According to HSE06+D3, tungsten(IV) sulfide (No. 187) (at 2 GPa) has a theoretical smallest direct gap of 2.408 eV. As measured, WS2 (P63/mmc) at ambient pressure has a smallest direct gap of 2.0 eV (300 K, A exciton transition energy, exciton binding not added). At the DFT-HSE06 level, Ta4WCr3N4 (No. 38) shows an atomic volume of 11.3 Å³/atom. At the DFT-PBEsol level, Co2Al5 (No. 166) (spins alternating (11-20) planes) shows a magnetic moment per atom of 0.00 μB per atom. According to SOGGA, MnNi2Al5 (No. 139) has an atomic volume of 12.9 Å³/atom. At the SevenNet-l3i5 (machine-learned potential) level, La3Pt2AuIn3 (P-62m) shows a softest optical mode frequency at q = 0 (negative if unstable) of 51.19 cm^-1. At the PET-OMAD-S (machine-learned potential) level, ZrMo3Se2Te6 (No. 156) (remark: doubtful: it includes the strain energy of another functional's geometry) shows an E_form of -0.47 eV atom⁻¹. According to DFT-r2SCAN, MgCdY6Si4 (No. 123) has a density of states N(E) averaged over approximately EF ± 0.4 eV of 0.754 states/eV per atom. According to DFT-PBEsol, Gd2Sc2O (No. 123) (at 8 GPa) has a lattice constant a of 4.799 Å, a c of 4.159 Å, a calculated density of 7.288 g/cc, an avg. NN distance rNN of 2.427 Å and an average nearest-neighbor distance at the 2-coordinate Gd site of 2.399 Å. At the DFT-HSE06 level, Co5AlCu (No. 107) (+1.6% biaxial strain in the (001) plane) (remark: doubtful: the cell isn't fully relaxed) shows an atomic volume of 12.1 Å³/atom. At the mBEEF level, Mg5Co6Al (Immm) shows a magnetic moment per atom of 0.70 μB per atom. According to DFT-PBEsol, Fe4CoSi2 (No. 166) has a calculated density of 7.569 g/cc, an avg. NN distance rNN of 2.368 Å, a lattice constant a of 3.891 Å, a c of 16.99 Å and an average nearest-neighbor distance at the 14-coordinate Si site of 2.558 Å. At the TASK level, CrFCl2 (No. 71) (+1% biaxial strain in the (001) plane) (remark: doubtful) shows an electron effective mass m* of 1.12 m₀. At the DFT-PBEsol level, Zn2PtO4 (No. 65) shows a G_Hill of 50.08 GPa, a VRH-averaged elastic modulus E of 132.6 GPa, a Poisson's ratio (Voigt–Reuss–Hill average) of 0.324, a longitudinal sound speed in the polycrystalline material of 4.872 km s⁻¹ and an isotropic aggregate VS of 2.487 km s⁻¹. According to DFT-HSE06, PbVO3 (P4/mmm) has an E_form of -1.81 eV atom⁻¹. At the DFT-HSE06 level, NaInBiH (P63mc) shows a theoretical smallest direct gap of 0.528 eV. According to PET-OMAD-S (machine-learned potential), CaScSb2 (No. 139) has an E_form of -0.76 eV atom⁻¹. At the GW (G0W0 from r2SCAN) level, C34H44 (No. 2) (at 1.5 GPa) shows a theoretical VBM–CBM gap of 3.14 eV. According to DFT-PBEsol, SrCu4Sn2 (No. 140) (+2.4% biaxial strain in the (001) plane) has a density of states N(E) averaged over approximately EF ± 0.4 eV of 0.310 states/eV per atom and an avg. in-plane stress (+ = tension) of 3.385 GPa. At the HSEsol level, La2Pt8NiPd (No. 191) shows a density of states N(E) averaged over approximately EF ± 0.4 eV of 0.541 states/eV per atom. According to DFT (LDA), La5Sn3 (No. 193) has a density of states N(E) averaged over approximately EF ± 0.4 eV of 1.104 states/eV per atom. According to rVV10, XeC2O4F2 (No. 12) (-3% biaxial strain in the (100) plane) has a d_max from Xe to its first coordination shell of 2.057 Å and an out-of-plane strain ε⊥ for the (100) orientation of 3.514 %. According to DFT-HSE06, Fe4Co6Pd5Pt (P-1) (remark: doubtful: it includes the strain energy of another functional's geometry) has an E_form of -0.21 eV atom⁻¹. According to DFT-HSE06, Cu2InGaSe4 (I-4) has a theoretical smallest direct gap of 2.531 eV. At the PET-OMAD-S+D3(BJ) (machine-learned potential) level, InGa6N7 (No. 160) shows a softest optical mode frequency at q = 0 (negative if unstable) of 52.84 cm^-1.